Computed values

4H-SiC (P63mc), Ge on Si's site next to vanadium (V, which isn't a vacancy) on Si's site, 4H polytype, charge 0, spin 1/2, on the hexagonal site of Si and the quasi-cubic site of Si, about Cs symmetry, nucleus: V with 4 C at 1.95 to 1.98 Å, part of the defect and with the most spin
functional: HSE06 hybrid DFT
remark: transition-metal guests' couplings missed their lab check; the orbital term is left out, and may be large
A(⁵¹V) principal value (smallest in magnitude): 29.7 MHz
intermediate-magnitude principal value of the ⁵¹V hyperfine tensor: 32.5 MHz
strongest principal component of the vanadium-51 hyperfine coupling: -252 MHz
core part of the ⁵¹V Fermi-contact hyperfine constant AFC: -251 MHz